BaSrZrPdO6 [F-43m] / r2SCAN+D3(BJ) (remark: doubtful: the cell and its end members may not have kept one structure) / enthalpy of mixing ΔH_mix from the Fm-3m end members Ba2ZrPdO6 and Sr2ZrPdO6: 5.180 meV/atom